DFT results

CdP₂Sn chalcopyrite by derived from G0W0 from r2SCAN (with r2SCAN's spin-orbit coupling added) -> theoretical absolute deviation of the G0W0 bandgap with spin-orbit coupling from 1.7 eV 0.59 eV